| Formula | Symmetry | Case | Functional | Remark | Quadrupole coupling eQVzz/h of ⁶⁹Ga [MHz] | Net spin on the atom (in its Voronoi cell) [electrons] |
|---|---|---|---|---|---|---|
| wurtzite gallium mononitride | P6_3mc | As–F defect pair (As_{N}–F_{N}), charge +1, spin 1/2, about C1 symmetry, nucleus: Ga with 3 N at 1.93 to 1.94 Å and 1 As at 2.31 Å, 3.69 Å from the atom with the most spin | DD-PBE0 on HSE06 geometries | this charge is never the stable one | 8.06 | 0.010 |